First-principles data

Task: estimate the r2SCAN on HSE06 geometries result for Ga-site Fe complexed with Ga-site Li in gallium mononitride (charge +1, spin 3, about Cs symmetry, nucleus: Ga with 4 N at 1.93 to 1.95 Å, 5.57 Å from the atom with the most spin, mean of 2 alike) (remark: may be spin-contaminated).
Answer: e²qQ/h for ⁶⁹Ga 11.9 MHz and N↑ − N↓ in the atom's Voronoi cell -0.007 electrons